First-principles data

Formula, Case, Functional, Remark, log10 of the forward rate coefficient in s⁻¹ at 200 °C, log10 of the forward rate coefficient in s⁻¹ at 300 °C, log10 of the forward rate coefficient in s⁻¹ at 400 °C, "Common logarithm of the rate constant of the back reaction in s⁻¹ per site, at 300 °C and unit coverages"
reaction cyclo[C(CH(CH3)2)CHCH2C(CH3)CHCH]* → cymene* + H* on Ru(0001), cymene: p-cymene, harmonic transition-state theory on r2SCAN+rVV10//rev-vdW-DF2, the same calculation in rev-vdW-DF2 missed its lab check on barriers, 9.8, 10.4, 10.9, 2.3